| compound | symmetry | system | method | remark | energy of formation [eV] |
|---|---|---|---|---|---|
| V-Zn compound VZn7 | #225 | neutral missing Zn atom (next to 2 V and 10 Zn), V-rich environment, 32 atoms per supercell | PBEsol | doubtful | 0.08 |
| La2Ir4ZnGe3 | P-4m2 | neutral Ir vacancy (site 1 of 3), 30-atom cell, from the pure elements | PET-OMAD-S (machine-learned potential) | - | 1.58 |